Calculated properties

Task: estimate the r²SCAN result for Ge substituting for Pd (4-fold site) in Pd2Si (P31m) (1 in 18).
Answer: lattice constant a 6.572 Å, lattice constant c 3.422 Å, mean distance from the doped site to its 4 nearest neighbours 2.599 Å and change in volume per atom 1.311 %

Task: estimate the r²SCAN result for Li substituting for Pd in Sr6PdNi (P-31c) (1 in 4) (remark: doubtful: the moment doesn't fit the electron count, so bands are partly filled on this k-mesh).
Answer: net spin moment of the cell 0.778 μB and largest spin moment on one atom 0.178 μB

Task: estimate the LDA result for the (1 0 0) face of Zn$_{2}$SiO$_{4}$ (I$\bar{4}$2m) (11.8 Å film).
Answer: ionization potential 8.00 eV

Task: estimate the HSE06 result for the (11$\bar{2}$0) face of BaAuGe (P$\bar{6}$m2) (4.4 Å film) (remark: doubtful: it includes the strain energy of another functional's geometry).
Answer: surface energy 0.69 J/m²

Task: estimate the PBEsol result for a neutral Mn vacancy in HMnNiO3 (Cmc21) (24-atom cell, from the pure elements).
Answer: defect formation energy 3.74 eV

Task: estimate the r²SCAN result for the (1 1 0) face of Ni$_{2}$CuAl (Pmmm) (4.1 Å film).
Answer: mean distance to the nearest neighbour 2.400 Å, distance between the film's outermost nuclei 2.370 Å and shortest distance between two atoms 2.396 Å

Task: estimate the HSE06 result for a two-dimensional crystal of PtSnMoS$_{6}$ (P312) (3 layers).
Answer: calculated band gap 0.31 eV

Q: What does HSE06 give for Li substituting for Ni in RuPtNi2Si8 (P-1) (1 in 6) (remark: doubtful: it includes the strain energy of another functional's geometry)?
A: The substitution energy is 2.56 eV.

Task: estimate the PBEsol result for Mo$_{2}$InGaO$_{8}$ (C2).
Answer: net moment 0.00 μB per atom

Q: What does BLYP give for the (1 1 0) face of MnFe$_{2}$Ni$_{3}$ (Amm2) (3.7 Å film)?
A: The net moment is 1.90 μB per atom.

Q: What does SCAN give for a sheet of HfSnS4 (P21/m) (1 layer)?
A: The electron affinity is 5.21 eV.

Task: estimate the r2SCAN+D3(BJ) result for a sheet of Mn2CoO6 (P-31m) (1 layer).
Answer: cleavage energy 0.29 J/m²

Task: estimate the HSE06 result for LaRh$_{2}$Zn$_{5}$ (Immm).
Answer: density of states within about 0.2 eV of the Fermi level 0.365 states/eV per atom

Task: estimate the PBEsol result for a neutral copper interstitial (Cu$_\text{i}$) in KB$_{2}$SbO$_{6}$ (R$\bar{3}$) (40-atom cell) (remark: doubtful: the moment doesn't fit the electron count, so bands are partly filled on this k-mesh).
Answer: net spin moment of the cell 0.532 μB and largest spin moment on one atom 0.044 μB

Task: estimate the PET-OMat-S (machine-learned potential) result for the (0 1 0) face of Y$_{2}$Rh$_{2}$Zn (Immm) (5.8 Å film).
Answer: surface energy 1.29 J/m²

Q: What does r2SCAN+SOC give for neutral antisite zirconium on the palladium sublattice (Zr$_\text{Pd}$) in ZrPd$_{2}$ (I4/mmm) (27-atom cell)?
A: The density of states within about 0.4 eV of the Fermi level is 0.512 states/eV per atom.

Task: estimate the HSE06 result for a neutral vacant aluminum site (Va$_\text{Al}$) (site 2 of 2) in ScAl$_{5}$N$_{6}$ (P31m) (36-atom cell, from the pure elements).
Answer: defect formation energy 10.09 eV

Task: estimate the r²SCAN result for the (1 1 0) face of HfPt$_{2}$Au (P4/mmm) (7.3 Å film).
Answer: mean distance to the nearest neighbour 2.757 Å, distance between the film's outermost nuclei 5.239 Å and shortest distance between two atoms 2.729 Å

Task: estimate the r²SCAN result for Mg2Ir2Al (Immm).
Answer: volume 16.8 Å³ per atom

Task: estimate the PET-OMAD-S (machine-learned potential) result for ZrPdGe (P2$_{1}$/m).
Answer: lowest optical phonon at the zone centre (negative if imaginary) 73.97 cm⁻¹

As measured, undoped ZrSiO4 (amorphous) has a band gap of 6.0 eV.
Task: estimate the LMBJ result for La substituting for Zr in reidite (ZrSiO4) (I41/a) (1 in 4).
Answer: calculated widest gap near the Fermi level 4.155 eV and calculated gap between filled and empty levels 0.500 eV

Task: estimate the LDA result for the (1 0 0) face of Mo$_{2}$Sb$_{3}$ (C2/m) (11.8 Å film).
Answer: work function 5.03 eV

Task: estimate the r²SCAN result for the (1 1 1) face of Y$_{2}$Ni$_{6}$B (Fm$\bar{3}$m) (17.8 Å film).
Answer: work function 3.78 eV

Q: What does r²SCAN give for an oxygen dopant on a fluorine site (O$_\text{F}$) (site 1 of 2) in a sheet of PdTaF$_{6}$ (1 in 24)?
A: The lattice constant a is 5.199 Å, the lattice constant b is 5.632 Å, the height between the outermost atoms is 3.629 Å, the mean distance from the doped site to its nearest neighbour is 1.813 Å and the change in area per atom is 0.056 %.

Task: estimate the HSE06 result for a neutral vacant scandium site (Va$_\text{Sc}$) in Sc$_{2}$CuGa$_{2}$ (P4/mbm) (30-atom cell).
Answer: density of states within about 0.4 eV of the Fermi level 0.535 states/eV per atom

Task: estimate the r²SCAN result for the (1 0 0) face of Ti$_{2}$TaAl$_{9}$ (C2/m) (20.5 Å film).
Answer: work function 4.29 eV

Task: estimate the r²SCAN result for the (11$\bar{2}$0) face of YIr$_{2}$O$_{6}$ (P$\bar{3}$1m) (10.4 Å film) (remark: not the ground state; doubtful: the cells may differ in a second way, such as a distortion that only some of them made, so their differences needn't come from the stated change).
Answer: ionization potential 5.53 eV

Task: estimate the r²SCAN result for the (1 0 0) face of LaTi$_{2}$Rh$_{2}$ (I4/mmm) (6.4 Å film).
Answer: surface energy 1.71 J/m²

Task: estimate the HLE17 result for the (1 0 1) face of LuPb$_{2}$ (I4/mmm) (10.9 Å film).
Answer: work function 4.19 eV

Task: estimate the PBEsol result for a (100) film of FeIrB (about 8 Å thick (on the ordered crystal's own axes), with Mn for the outermost Fe).
Answer: mean distance to the nearest neighbour 2.073 Å, height between the outermost atoms 7.300 Å and distance from a replaced site to the nearest atom of the rest of the film 2.260 Å

Q: What does HSE06 give for the (10$\bar{1}$0) face of Sc$_{3}$AsS$_{2}$ (P$\bar{3}$m1) (12.9 Å film)?
A: The work function is 3.62 eV.

Task: estimate the r2SCAN+SOC result for Sc3CuAl2 (P4/mmm).
Answer: volume 18.6 Å³ per atom